First-principles data

| compound | space group | system | functional | E − E_ZB [meV per atom] |
|---|---|---|---|---|
| wurtzite zinc sulfide | P63mc, no. 186 | starting from the wurtzite structure | Stillinger-Weber (force field) | 0.01 |
| ZnSe (zinc selenide) | P63/mmc, no. 194 | - | DFT (PBEsol) | 271.5 |